First-principles data

Q: What does r²SCAN ΔSCF on r²SCAN+rVV10 geometries give for a surface Si atom (bonded to 3 Si, and to O of the adsorbate; 0.5 Å below the adsorbate-free surface's top heavy atom) beside intact adsorbed Cr(CO)6 on bare Si(100), with buckled dimers (p(2×2)) (coverage 0.85 per nm²) (remark: its lab check passed, but had no case like this)?
A: The BE(Si 2p3/2) relative to E_vac of the surface prior to adsorption (single-line experimental calibration) is 104.92 eV, the Si 2p3/2 binding energy shift relative to the substrate peak is 0.68 eV, the initial-state contribution to the substrate-referenced silicon 2p3/2 binding-energy shift is 0.57 eV and the Si 2p3/2 core-level shift from the substrate line (final-state part only) is 0.11 eV.